Calculated properties

Task: estimate the BEEF-vdW result for a neutral Zn-on-Si antisite in Sc3CuZn3Si2 in P31m (27-atom cell, from the pure elements) (remark: doubtful: it includes the strain energy of another functional's geometry).
Answer: formation enthalpy 1.04 eV

Q: What does BLYP+U give for neutral Cr on the P site in CrVP2O8F2 in P-1 (28-atom cell)?
A: The M_tot per cell is 7.001 Bohr magnetons and the highest spin magnetic moment among all atomic sites is 2.814 Bohr magnetons.